short-circuited VN(111)/Al0.86Sc0.14N(0001)/VN(111) capacitor with a wurtzite film and N-terminated electrodes, monodomain ordered-alloy ferroelectric (zigzag minority-cation chains) 8 cation layers thick, B1 VN constrained to its in-plane lattice, abrupt interfaces
functional: r2SCAN+rVV10
remark: not checked against measurements; an electrode reconstructed
out-of-plane zero-field polarization of the structure at the film center, relative to the layered hexagonal phase: 123.6 μC/cm2
electric displacement at the centre of the film: 124.1 μC/cm2
out-of-plane lattice strain in the center of the film relative to bulk under the same in-plane strain: 0.0 %

amorphous In-Zn-O with In:Zn = 1:5, mean spectrum of 8 random O atoms, sample 6, generated by quenching, no defect introduced, smeared by 1 eV, energy axis anchored to the peak position measured for ZnO
functional: LAK with a full core hole on r2SCAN geometries
remark: such values missed their lab check; a learned potential made the glass
oxygen K-edge photoabsorption onset (defined by σ reaching 0.25 Mb): 531.49 eV
absorption-weighted mean photon energy ⟨E⟩ at the O K edge from 528 to 548 eV: 538.55 eV
energy position of peak 1 of 2 in the O K-edge X-ray absorption near-edge structure: 533.9 eV
E_peak (O K-edge XAS, 2nd of 2 peaks): 538.0 eV

the gas-phase addition W((CH3)3CN)2(N(CH3)2)2 + H2O → W((CH3)3CNH)((CH3)3CN)(N(CH3)2)2(OH)
functional: ωB97M-V//ωB97X-D3(BJ)
remark: not checked against measurements
ΔH‡(298 K) relative to separated reactants on the singlet surface: 29.7 kJ mol⁻¹

alpha-Al2O3 (space group R-3c), (C_O + Ca_Al) complex, lowest formation energy configuration for each q
functional: DD-r2SCAN
remark: not checked against measurements
min eig(Pij), elastic dipole tensor, q = +1, EF − E_VBM = 0 (positive for expansion): 22.1 eV
intermediate principal value of the elastic dipole tensor (positive = expansive) for charge state +1, Fermi level at the VBM: 27.1 eV
elastic dipole tensor, max. principal value (q = +1, EF at VBM, > 0 for expansion): 43.4 eV

TaTiN2 (space group I41/amd), Pt_Ti defect, ordered alloy
functional: optB86b-vdW on r2SCAN geometries
remark: not checked against measurements
defect formation energy of dissolved Pt, chemical potentials fixed by bulk Pt and bulk Ti: 6.23 eV

gaseous Ga(NEt2), name: (diethylamido)gallium
functional: G0W0@ωB97X-D3(BJ)//ωB97X-D3(BJ)
binding energy of the occupied level numbered 1 from the HOMO, degenerate sets counted once: 8.0 eV

Mo located at the Σ5 (001) twist grain boundary of fcc Ir, area per solute atom of 0.74 nm²
functional: DFT (r2SCAN)
remark: this method missed its lab check
min E_seg vs. substitutional solute in bulk Ir (E_seg < 0: segregation favored): -0.19 eV

A-type La2O3, C_O defect, spin magnetic moments of 0 and 1 μB in charge states +4 and +3, respectively, metastable in charge state +4
functional: HSE06 + one-dimensional multiphonon theory
remark: one charge is never the lowest (negative U); from an extrapolated curve; other routes probably dominate; such values missed their lab check badly, and real capture can be far faster
electron trapping cross-section at 300 K, direct multiphonon mechanism, trap charge +4 before capture: 8.6e-19 cm²
electron trapping cross-section at 150 K, direct multiphonon mechanism, trap charge +4 before capture: 1.3e-19 cm²
electron trapping cross-section at 450 K, direct multiphonon mechanism, trap charge +4 before capture: 4.8e-18 cm²
direct multiphonon rate coefficient for electron capture at T = 300 K into the defect with initial charge q = +4: 9.9e-12 cm³/s
activation energy of the electron capture cross-section near 300 K, charge state +4: 0.10 eV